full-Heusler FeCo2Ge was studied in PBEsol+SOC (remark: doubtful: the average over energy may be far from the value at the Fermi level itself, and can even change the other way), where its density of states within about 0.2 eV of the Fermi energy equals 1.095 states/eV per atom.
Ti3Ga5 (Pmmm) was studied in MVS, where its density of states within about 0.2 eV of the Fermi energy equals 0.475 states/eV per atom.
Within LDA, GaAlNBi (Pmn21) is found to have a density of states within about 0.2 eV of the Fermi energy of 0.301 states/eV per atom.
MnCo2Pb (Fm-3m) (-1.5% [001] uniaxial strain) was studied in r²SCAN, where its density of states within about 0.2 eV of the Fermi energy equals 0.641 states/eV per atom, its average electron speed at the Fermi level equals 3.978 10⁵ m/s, its spin polarization ratio near the Fermi energy equals -24.08 %, its highest spin magnetic moment among all atomic sites equals 3.583 μ_B, its E_strained − E_unstrained equals 1.163 meV per atom and its tension-positive uniaxial stress equals -1.923 GPa.
GdPdSn (P-62m) was studied in PBEsol+SOC, where its density of states within about 0.2 eV of the Fermi energy equals 0.392 states/eV per atom, its highest spin magnetic moment among all atomic sites equals 6.762 μ_B and its maximum magnitude of the site-projected orbital moment equals 0.047 μ_B.
Within BEEF-vdW, LaPt2Ni (P4/mmm) is found to have a density of states within about 0.2 eV of the Fermi energy of 0.862 states/eV per atom, an average electron speed at the Fermi level of 2.993 10⁵ m/s, a Voigt–Reuss–Hill shear modulus of 45.23 GPa, a polycrystalline Young's modulus (Hill) of 120.2 GPa, an elastic constant C11 of 160.5 GPa and an elastic constant C12 of 83.67 GPa.
Within HISS, Heusler MnRu2Sb is found to have a density of states within about 0.2 eV of the Fermi energy of 0.255 states/eV per atom, a spin polarization ratio near the Fermi energy of 48.85 %, a Voigt–Reuss–Hill shear modulus of 127.5 GPa, a polycrystalline Young's modulus (Hill) of 320.7 GPa, an elastic constant C11 of 378.1 GPa and an elastic constant C12 of 141.8 GPa.
Zr4Ti2WBi (Amm2) was studied in GGA-PBEsol, where its density of states within about 0.2 eV of the Fermi energy equals 0.894 states/eV per atom, its Voigt–Reuss–Hill shear modulus equals 32.98 GPa, its polycrystalline Young's modulus (Hill) equals 90.27 GPa, its Poisson's ratio (Voigt–Reuss–Hill average) equals 0.369, its polycrystalline P-wave velocity equals 4.244 km s⁻¹ and its polycrystalline transverse sound velocity equals 1.935 km s⁻¹.
Within GGA-PBEsol, V3Mo5 (P4/mmm) is found to have a density of states within about 0.2 eV of the Fermi energy of 0.580 states/eV per atom.
Within MN15-L, Ti2TaFe (I4/mmm) (remark: doubtful) is found to have a density of states within about 0.2 eV of the Fermi energy of 0.946 states/eV per atom, a spin polarization ratio near the Fermi energy of -1.54 % and a highest spin magnetic moment among all atomic sites of 2.081 μ_B.
Within r²SCAN, CoNi4Ru3 (Cmm2) is found to have a density of states within about 0.2 eV of the Fermi energy of 1.153 states/eV per atom, a spin polarization ratio near the Fermi energy of -1.51 % and a highest spin magnetic moment among all atomic sites of 1.849 μ_B.
CrVTiN3 (P3m1) was studied in SOGGA11 (remark: not the ground state), where its density of states within about 0.2 eV of the Fermi energy equals 0.611 states/eV per atom, its spin polarization ratio near the Fermi energy equals 5.19 % and its highest spin magnetic moment among all atomic sites equals 2.164 μ_B.
Within r²SCAN, ScNbRuIn (P4mm) (+1.6% uniaxial strain along [100]) is found to have a density of states within about 0.2 eV of the Fermi energy of 0.754 states/eV per atom, an average electron speed at the Fermi level of 2.528 10⁵ m/s, an E_strained − E_unstrained of 2.898 meV per atom and a tension-positive uniaxial stress of 3.128 GPa.
Within HSE, CoIn2 (Fm-3m) (on the lattice of PdIn2) is found to have a density of states within about 0.2 eV of the Fermi energy of 0.442 states/eV per atom, a spin polarization ratio near the Fermi energy of -28.45 % and a highest spin magnetic moment among all atomic sites of 2.103 μ_B.
Within LDA, Y4Pt3Ga (Pmm2) (under biaxial strain of +2% in the (001) plane) is found to have a density of states within about 0.2 eV of the Fermi energy of 0.660 states/eV per atom.
Within MS-B86bl, CrRh5 (P4/mmm) (+1.2% [100] uniaxial strain) is found to have a density of states within about 0.2 eV of the Fermi energy of 1.065 states/eV per atom, an E_strained − E_unstrained of 2.613 meV per atom and a tension-positive uniaxial stress of 5.523 GPa.